Calculated properties

HSE06 on r2SCAN geometries run on InGaZnO4 (amorphous, quench rate = 270 K/ps), In atom (neighbours O at 2.03, 2.03, 2.09 and 2.41 Å; nearest metal In at 2.83 Å; 3.02 Å from the defect) at an O vacancy holding one H (charge 0; as H on metal; the missing O was bonded to 1 In, 1 Ga and 1 Zn; nearest metals Zn at 1.4 Å, Ga at 2.0 Å, In at 3.0 Å, In at 3.2 Å and Ga at 3.3 Å) (remark: not checked against measurements; a learned potential made the glass; it may ionize in a larger cell; this method's Ga and In couplings were 30 to 70% too small in two measured radicals; the isotropic part lacks core polarization; this form is never the stable one in HSE06) finished: ¹¹⁵In isotropic hyperfine coupling constant = 1371 MHz, A_min(¹¹⁵In) (hyperfine principal value of smallest magnitude) = 1312 MHz, ¹¹⁵In hyperfine coupling tensor principal component (intermediate in magnitude) = 1319 MHz, principal value of A(¹¹⁵In) with the largest magnitude = 1481 MHz
CCSD(T)//ωB97X-D3(BJ) run on gas-phase dissociative electron attachment e⁻ + c-C4H7F → C4H7⁻ (SMILES [CH]1CCC1) + F, parent molecule: fluorocyclobutane (remark: not checked against measurements) finished: 0 K thermochemical limit for the reaction = 5.01 eV